Ti2IrAg2 (I4/mmm, tetragonal) was studied in r2SCAN, where its volume equals 16 Å³ per atom.
Ca3Sn2Sb2Te2 (P-3m1, trigonal) was studied in r2SCAN+rVV10, where its volume equals 31 Å³ per atom.
Within r2SCAN, RbSc2HfTi2N6 (P-3m1, trigonal) is found to have a net moment of 0.0 μB per atom.
Within HSE06, ordered MnTe0.0625S0.9375 (I-43m, cubic) is found to have a computed band gap of 3.0 eV.
La2Rh4Pb3 (Cmce, orthorhombic) was studied in r2SCAN+rVV10, where its shear modulus equals 32 GPa and its Young's modulus equals 88 GPa.
Within r2SCAN+rVV10, Pt3CuAg5 (Imm2, orthorhombic) is found to have an energy of formation of 0.0 eV per atom.
Cs2Cu4TiMoTe4Se4 (C2, monoclinic) was studied in r2SCAN, where its shear modulus equals 12 GPa and its Young's modulus equals 29 GPa.
Within HSE06, aluminium oxide hydroxide (AlO(OH)) (I4/m, tetragonal) is found to have a computed band gap of 4.1 eV.
Within r2SCAN+rVV10, HgSe3 (C2, monoclinic) is found to have a shear modulus of 13 GPa and a Young's modulus of 33 GPa.
Within r2SCAN, the (0001) surface of CoGe3As6 (P-31m) (no spin) is found to have a work function of 5.2 eV.
In7Cl9 (Pa-3, cubic) was studied in r2SCAN+rVV10, where its density equals 4.26 g/cm³, its energy above competing phases equals -13 meV/atom and its cohesive energy equals 3.03 eV/atom.
Li2HfGeO5 (P4/nmm) was studied in r2SCAN+rVV10, where its computed band gap equals 5.0 eV.
Within PBEsol, Hf6Ta3Sn4C6 (P-3m1, trigonal) is found to have a resistivity at 300 K of 24 μΩ cm.
Within r2SCAN+rVV10, Cu3SiTe4 (I-42m, tetragonal) is found to have a volume of 25 Å³ per atom.
LaOsIrB2 (Fdd2, orthorhombic) was studied in r2SCAN, where its energy of formation equals -0.7 eV per atom.
A (100) slab of cubic cobalt monogermanide was studied in r2SCAN, where its surface energy equals 1.2 J/m².
SrNi2Al3 (Cmcm, orthorhombic) was studied in r2SCAN, where its volume equals 17 Å³ per atom.
Within DD-RSH-CAM, Tm2(CN2)3 (R-3c) (remark: 4f levels left out) is found to have a computed band gap of 6.9 eV.
Lu4Hf2C5 (P-3m1, trigonal) was studied in r2SCAN, where its density equals 10.95 g/cm³, its energy above competing phases equals 82 meV/atom, its cohesive energy equals 6.82 eV/atom and its states at Fermi level equals 0.43 per eV per atom.
Within r2SCAN+rVV10, Ag2HgSnTe3S (Cm, monoclinic) is found to have a net moment of 0.0 μB per atom.
Within r2SCAN, Co5Pt2 (C2/m, monoclinic) is found to have a volume of 12 Å³ per atom.
Within r2SCAN, CsHfON (I212121) is found to have a volume of 22 Å³ per atom.
Within HSEsol, Ba2ZnO2Te (P4/mmm, tetragonal) is found to have a computed least direct gap of 0.82 eV, a computed band gap with spin-orbit coupling of 0.52 eV, a density of 6.48 g/cm³ and an energy above competing phases of 72 meV/atom.
TiVInC (P6_3mc, hexagonal) was studied in r2SCAN, where its computed band gap equals 0.0 eV.
PrFeSi (P4/nmm) was studied in r2SCAN, where its volume equals 20 Å³ per atom.
Within r2SCAN, a dilute O dopant in Sc2MgN (R-3m, rhombohedral) is found to have a heat of solution of O on N's site of -6.73 eV, a heat of solution of O on N's site at saturation of 0.28 eV and a change of volume by one atom of O on N's site of -1.9 Å³.
scandium orthoaluminate (ScAlO3) (C2/m, monoclinic) was studied in r2SCAN, where its bulk modulus equals 170 GPa. Experimentally, ScAlO3 (GdFeO3-type perovskite, Pnma) has a bulk modulus of 218 GPa (isothermal, from high-pressure compression).
A (10-14) slab of NaInS2 (R-3m, rhombohedral) was studied in r2SCAN, where its ionization potential equals 5.6 eV.
Within r2SCAN, a (110) slab of ZrIr (Pmma, orthorhombic) is found to have a work function of 4.0 eV.
BiTh3N3 (C2/m, monoclinic) was studied in r2SCAN, where its energy of formation equals -1.8 eV per atom.
Within r2SCAN, the (10-10) surface of RuOsB2 (P-6m2) (slab: large) is found to have an adsorption energy of H2O by r2SCAN of -0.72 eV.
A (100) slab of neodymium orthotantalate (NdTaO4) (P2_1/c, monoclinic) was studied in r2SCAN, where its surface energy equals 1.0 J/m².